First-principles data

formula & space group & functional & energy relative to the composition-weighted average of Ti₂HfCN₂ and Ti₂RuCN₂ in their Imm2 forms [meV/atom] \\
\hline
RuHfTi₄C₂N₄ & C2 & DFT (r2SCAN) & 49.09 \\